quadruple perovskite Cu$_{3}$Fe$_{4}$O$_{12}$Y (Im$\bar{3}$) by r²SCAN+U => effective mass of electrons 13.00 m0
AgRb$_{3}$S$_{2}$ (Ibam) by r²SCAN+rVV10 => effective mass of electrons 0.46 m0
FH$_{2}$MgRb (P4/mmm) by r2SCAN => effective mass of electrons 0.43 m0
Al$_{4}$Ga$_{2}$O$_{10}$ (Pnnm) by r2SCAN => effective mass of electrons 1.40 m0
K$_{2}$Cd(SeO$_{4}$)$_{2}$·2H$_{2}$O (P$\bar{1}$) by r2SCAN => effective mass of electrons 0.51 m0
MnO$_{3}$Zn (C2/m) by r²SCAN+U => effective mass of electrons 2.70 m0
PbS2 (Pa-3) by r²SCAN+rVV10 => effective mass of electrons 0.98 m0
BeHP (C2/m) by r²SCAN+rVV10 => effective mass of electrons 0.53 m0
La$_{2}$PdS$_{3}$ (C2/c) by r²SCAN+rVV10 => effective mass of electrons 0.34 m0
KNpS$_{2}$ (R$\bar{3}$m) by r²SCAN+rVV10 => effective mass of electrons 0.44 m0
gallium orthoniobate (C2/m) by r2SCAN => effective mass of electrons 1.80 m0
MgMn$_{6}$O$_{12}$ (Cc) by r²SCAN+U => effective mass of electrons 10.00 m0
potassium trifluoroferrate(II) (Cmmm) by r²SCAN+U => effective mass of electrons 1.70 m0
RaFe2(PO4)2 (P-1) by r²SCAN+U => effective mass of electrons 14.00 m0
O$_{4}$TaTl (P2/c) by r2SCAN => effective mass of electrons 0.77 m0
Bi$_{4}$Ni$_{4}$Ti$_{3}$ (I$\bar{4}$2m) by r2SCAN => effective mass of electrons 1.10 m0